Calculated properties

compound	space group	system	functional	surface energy σ [J/m²]
Au₂ORb₄(010) surface	C2/m	6.5 Å film	DFT (r2SCAN)	0.19